Computed values

compound; space group; case; method; remark; calculated E_gap [eV]
LuTaO4 (lutetium tantalum oxide); P2/c; +1.6% uniaxial strain along [010]; r2SCAN; -; 4.70
ordered Ba1.5Sr0.5PbS4; C2; -; MS0; -; 2.04
ordered SnCdS0.5Se1.5; R3m; -; r2SCAN; doubtful: the gap is so narrow that the bands may be crossed or inverted; 0.08
Ruddlesden-Popper Ba2SnO4; I4/mmm; +1.6% biaxial strain in the (001) plane, other dimensions held; r2SCAN; -; 3.23